Computed values

Compound & Method & Remark & Result \\
\hline
TiH₂/AlN(101̄0) stack & r2SCAN with HSE06 band edges & this method failed its lab check & φBn 2.40 eV; φBp 3.21 eV \\
Al₄CO₄(010) with a PtSi(100) overlayer & r2SCAN+rVV10 & this method failed a lab check: work of separation & interfacial work of separation 1.18 J/m² \\